First-principles data

Ir (space group Fm-3m, #225), C-O pair, with C interstitial and O substituting off-center for Ir,, supercell: 108 sites, separation: 1.25 Å, shared host neighbors: 3, Ir neighbors: 3 for C, 12 for O by DFT-r2SCAN -> displacement of O from the ideal lattice site 0.24 Å